r²SCAN+rVV10 gives amorphous GeTeSeS (atomic ratio Ge:Te:Se:S = 28:22:7:43) (remark: a learned potential made the glass) a harmonic heat capacity (100 K) of 0.219 J/(g K), a harmonic heat capacity (150 K) of 0.273 J/(g K), a harmonic heat capacity (200 K) of 0.305 J/(g K), a harmonic heat capacity (250 K) of 0.324 J/(g K), a harmonic heat capacity (300 K) of 0.336 J/(g K) and a harmonic heat capacity (400 K) of 0.349 J/(g K).
r²SCAN+rVV10 predicts that amorphous Ta–Si–O (20.9 at.% Ta, 9 at.% Si and 70.1 at.% O) (remark: a learned potential made the glass) has a density of 6.04 g/cm³.
r²SCAN+rVV10 predicts that amorphous Al–Hf–O (20.2 at.% Al, 16.5 at.% Hf and 63.3 at.% O) (remark: a learned potential made the glass) has an electronic dielectric constant of 3.57 and a static dielectric constant of 13.7.
DFT (r2SCAN) predicts that amorphous NiSiBP (atomic ratio Ni:Si:B:P = 82:6:6:6) (remark: a learned potential made the glass) has a density of 8.335 g/cm³, a mean coordination of 11.983, a mean bond length of 2.434 Å and a formation energy of -0.140 eV/atom.